Computed values

1. monoclinic In6PAs5 [Cm], biaxially strained by -1.5% in the (100) plane: r2SCAN strain energy per atom 3.323 meV per atom, mean in-plane normal stress in the tension-positive convention -1.283 GPa
2. cubic ThB12 [Fm-3m], biaxially strained by -1.2% in the (111) plane: CHGNet 0.3.0 (machine-learned potential) strain energy per atom 2.279 meV per atom, mean in-plane normal stress in the tension-positive convention -3.864 GPa
3. MgCd2ZnTe4 [Cm], +0.5% uniaxial strain along [001]: MACE-MPA-0+D3(BJ) (machine-learned potential) strain energy per atom 0.096 meV per atom, uniaxial tensile stress (negative in compression) 0.189 GPa
4. orthorhombic YHfC4 [Pmmm], biaxially strained by +1% in the (001) plane: PET-OMat-S (machine-learned potential) strain energy per atom 3.550 meV per atom, mean in-plane normal stress in the tension-positive convention 5.366 GPa
5. monoclinic NiAgCu2 [P2], biaxially strained by +4.5% in the (001) plane: SevenNet-0 (machine-learned potential) strain energy per atom 28.67 meV per atom, mean in-plane normal stress in the tension-positive convention 6.996 GPa
6. orthorhombic Zr2SiPb [Pmn21], -2% uniaxial deformation along [010]: PBEsol strain energy per atom 2.727 meV per atom, uniaxial tensile stress (negative in compression) -2.167 GPa
7. monoclinic ordered PbS0.8Se0.2 [C2/m], biaxially strained by +3% in the (001) plane: LDA strain energy per atom 15.79 meV per atom, mean in-plane normal stress in the tension-positive convention 3.235 GPa
8. wurtzite Si0.5Ge0.5 [P63mc], -1.5% uniaxial deformation along [11-20]: GFN1-xTB (tight binding) strain energy per atom 1.839 meV per atom, uniaxial tensile stress (negative in compression) -1.709 GPa
9. rhombohedral Co2Ni2Cu [R-3m], biaxially strained by +1.5% in the (0001) plane: EAM (force field) strain energy per atom 5.071 meV per atom, mean in-plane normal stress in the tension-positive convention 4.657 GPa
10. orthorhombic BiTaO4 [Cmc21], +1.5% strain along the [100] axis, no transverse cell relaxation: SevenNet-l3i5+D3(BJ) (machine-learned potential) strain energy per atom 3.633 meV per atom, uniaxial tensile stress (negative in compression) 5.478 GPa
11. trigonal Ga2InN3 [P-3m1], +2% uniaxial deformation along [11-20]: PET-OMat-S+D3(BJ) (machine-learned potential) strain energy per atom 3.680 meV per atom, uniaxial tensile stress (negative in compression) 5.240 GPa
12. cubic BaSrTi2O6 [Fm-3m], -2% uniaxial deformation along [001]: CHGNet 0.3.0 (machine-learned potential) strain energy per atom 3.402 meV per atom, uniaxial tensile stress (negative in compression) -4.435 GPa
13. tetragonal RhCd2 [P4/mmm], biaxially strained by -0.8% in the (001) plane: MACE-MPA-0 (machine-learned potential) strain energy per atom 0.830 meV per atom, mean in-plane normal stress in the tension-positive convention -0.771 GPa
14. orthorhombic ordered Sn0.75Ge0.25O2 [Immm], +1.5% strain along the [010] axis, no transverse cell relaxation: PET-MAD-S 1.6 (machine-learned potential) strain energy per atom 3.217 meV per atom, uniaxial tensile stress (negative in compression) 5.818 GPa
15. Janus SnSSe [P3m1], -1.6% biaxial strain in the (0001) plane: PBE+D3 strain energy per atom 4.773 meV per atom, mean in-plane normal stress in the tension-positive convention -2.025 GPa
16. monoclinic ordered Hf0.5Zr0.5O2 [P21/m], strained +2.25% in shear between [001] and [010]: PBE strain energy per atom 1.027 meV per atom, shearing stress (τ) 1.286 GPa